| Compound | Method | Remark | Result | experiment |
|---|---|---|---|---|
| AlGaN2 (0001) covered by PdCoO2 | r2SCAN with HSE06 band edges | this method failed its lab check | electron Schottky barrier 1.62 eV; hole Schottky barrier 2.56 eV | - |
| ZnF2 (101)/Bi2O2Se (112) | r2SCAN+rVV10 with HSE06 band edges | - | band offset VBM(ZnF2) − VBM(Bi2O2Se) -3.70 eV | - |
| ZrIr3 (110) deposited on V3Sb (110) | r2SCAN+rVV10 | - | separation work 7.16 J m-2; shortest interfacial contact distance 2.30 Å; work function of ZrIr3 minus that of V3Sb 0.87 eV | - |
| 4H-SiC (0001) covered by HfPd3 | r2SCAN with HSE06 band edges | this method failed its lab check | electron Schottky barrier 1.52 eV; hole Schottky barrier 1.62 eV | - |
| quartz-structured SiO2 (0001) covered by NiAl (110) | r2SCAN+rVV10 with HSE06 band edges | - | electron Schottky barrier 2.71 eV | - |
| GaAs (110)/Ge (110) | r2SCAN+rVV10 | - | band offset VBM(GaAs) − VBM(Ge) -0.56 eV | the interface of Ge with GaAs: valence band offset = 0.49 eV (Ge's edge is the higher, 300 K) |
| TeO2 (101) covered by Ir (111) | r2SCAN+rVV10 with HSE06 band edges | - | electron Schottky barrier 2.14 eV | - |
| MoSi2 on Si(111), with segregated Te | r2SCAN meta-GGA | - | specific interface energy γ_i 1.74 J m-2 | - |
| P4/ncc Sr3SiO5(101) on I4/mmm Ca4Bi2O(001) | r2SCAN+rVV10 | - | separation work 1.06 J m-2; shortest interfacial contact distance 2.14 Å; interfacial dipole shift -1.14 eV | - |
| Ta-terminated tungsten carbide-structured TaN (10−12) covered by Ni (001) | r2SCAN+rVV10 | - | ideal work of separation (W_sep) 4.70 J m-2; adhesion energy W_ad (capped at twice the metal's surface energy) 4.70 J m-2; θ_c 52 deg; interlayer distance at the interface 1.08 Å | - |
| MgTiO3 (10−14) covered by Al (001) | r2SCAN+rVV10 | this method failed its lab check | ideal work of separation (W_sep) 1.07 J m-2; adhesion energy W_ad (capped at twice the metal's surface energy) 1.07 J m-2; θ_c 96 deg | - |
| monolayer MoTe2 in contact with Au (111) | r2SCAN+rVV10 | - | energy per unit area to separate the interface into unrelaxed slabs 0.784 J m-2; equilibrium interlayer distance d_eq 2.84 Å; contact work function 5.154 eV; VL shift on addition of the two-dimensional layer -0.856 eV | - |